DFT (r2SCAN) predicts that an O atom (bonded to 2 In and 1 Ga; 3.79 Å from the defect) at an O vacancy (charge +2; the missing O was bonded to 2 In and 1 Zn; nearest metals In at 2.0 Å, In at 2.1 Å, Zn at 2.8 Å, Zn at 3.5 Å and Ga at 3.6 Å) in amorphous InGaZnO4 (remark: not checked against measurements; a learned potential made the glass; includes a lasting rearrangement of the glass; without the cell's charged background, about 0.2 eV higher per unit of positive charge; with the core hole its sign may differ) has an initial-state O 1s binding-energy shift (relative to its element's mean in the defect-free film) of 0.00 eV and an initial-state O 1s binding-energy shift (relative to the same atom without the defect) of 0.01 eV.